{"formula": "La2PdPtAu2Al4", "sg": "Amm2", "xc": "r²SCAN", "remark": "doubtful", "N(E) within ~0.2 eV of EF [states/eV per atom]": 0.555}
{"formula": "WSnPtS6", "sg": "P3m1", "xc": "HSE", "N(E) within ~0.2 eV of EF [states/eV per atom]": 0.107}
{"formula": "Cr3Re4", "sg": "I4/mmm", "case": "+0.75% shear strain between [100] and [001]", "xc": "MGGAC", "N(E) within ~0.2 eV of EF [states/eV per atom]": 0.910}
{"formula": "Ti2FeN", "sg": "P63/mmc", "case": "in the Hf2FeN lattice", "xc": "GGA-PBEsol", "remark": "doubtful", "N(E) within ~0.2 eV of EF [states/eV per atom]": 1.013, "magnetocrystalline anisotropy energy (positive for an easy axis) [meV per atom]": -0.100, "magnetocrystalline anisotropy constant K (K > 0 for an easy axis) [MJ/m³]": -1.168}
{"formula": "TaMo2S3Se3", "sg": "Cm", "case": "+1.5% biaxial strain in the (001) plane, other dimensions held", "xc": "r²SCAN+D3(BJ)", "N(E) within ~0.2 eV of EF [states/eV per atom]": 0.310, "strain-induced change in total energy [meV per atom]": 3.280, "average in-plane stress (tensile positive) [GPa]": 1.910}
{"formula": "GePb3", "sg": "Pmmn", "xc": "r²SCAN", "N(E) within ~0.2 eV of EF [states/eV per atom]": 0.226}
{"formula": "Li4FeAs2", "sg": "Immm", "xc": "GGA-PBEsol", "N(E) within ~0.2 eV of EF [states/eV per atom]": 0.540, "spin polarization near the Fermi level [%]": -41.60, "magnetocrystalline anisotropy energy (positive for an easy axis) [meV per atom]": 0.138, "magnetocrystalline anisotropy constant K (K > 0 for an easy axis) [MJ/m³]": 0.990, "atomic orbital magnetic moment (most magnetic element) [μ_B]": 0.122, "G_Hill [GPa]": 5.42}
{"formula": "Sr2Cu2Al", "sg": "R-3m", "xc": "HSEsol", "N(E) within ~0.2 eV of EF [states/eV per atom]": 0.506}